Computed values

At the r2SCAN level, LiNbO2 in P63/mmc (element: Nb) shows a mean screening shift of the Nb 3d5/2 core level of 0.77 eV.